Simulation summary

Co5Al (Cmmm) was studied in r2SCAN meta-GGA, where its optical reflectivity R at 450 nm equals 57 %, its optical reflectivity R at 550 nm equals 60 %, its optical reflectivity R at 633 nm equals 62 % and its optical reflectivity R at 650 nm equals 63 %.